Simulation summary

| Compound | Space group | Method | Remark | Total magnetic moment per atom [μ_B/atom] |
|---|---|---|---|---|
| orthorhombic Sc₂Pb | Pnma | r2SCAN | the magnetic order is undecided | 0.00 |